DFT results

We ran hybrid DFT (HSE06) on an I dopant on a Br site in HPbSeBr (space group C2/m) (1 in 6) (remark: doubtful: it includes the strain energy of another functional's geometry) and found that its substitution energy is 0.39 eV.

We ran PET-OMat-S (machine-learned potential) on Sc2MnRh3 (space group P-3m1) and found that its lowest optical phonon at the zone centre (negative if imaginary) is 136.0 cm⁻¹.

We ran PET-OMAD-S (machine-learned potential) on a neutral Ti vacancy in TiAl6 (space group C2/m) (56-atom cell, Ti-rich) and found that its formation energy is 2.09 eV.

When the (001) face of CaPdCd (space group Pnma) (8.4 Å film) is calculated with DFT-PBEsol (remark: doubtful), the density of states within about 0.2 eV of the Fermi level is 0.528 states/eV per atom.

We ran PBEsol+DMFT on NaLaCoWO6 (space group P21/m) and found that its largest lasting moment of a d shell in the paramagnet is 2.825 μB and its largest instantaneous moment of a d shell is 2.863 μB.

We ran DFT (r2SCAN) on an atomically thin sheet of Ge6SnSe8 and found that its electron affinity is 4.70 eV.

We ran hybrid DFT (HSE06) on a neutral Ru vacancy (site 2 of 5) in CrRu5 (space group Cm) (36-atom cell) and found that its density of states within about 0.4 eV of the Fermi level is 0.703 states/eV per atom.

We ran DFT (LDA) on the (11-20) face of CdS (space group R3m) (10.3 Å film) and found that its ionization energy is 6.19 eV. When CdS (phase not stated) is measured, the ionisation energy is 7.26 eV (photothreshold).